At the revPBE level, an isolated sheet of WSSe (remark: doubtful) shows a CBM depth below vacuum of 4.01 eV. At the r2SCAN meta-GGA level, the (112̄0) face of trigonal ordered Ga₀.₅Al₀.₅As [P3m1] (film thickness 10.0 Å) shows a CBM depth below vacuum of 3.93 eV. At the DFT-LDA level, the (100) surface of GeSi5 [Imm2] (7.8 Å film, hydrogen-capped) shows a CBM depth below vacuum of 3.73 eV. According to revPBE, the (001) face of tetragonal ordered Ge₀.₅Si₀.₅O₂ [P4̄2₁m] (film thickness 11.2 Å) has a CBM depth below vacuum of 5.24 eV.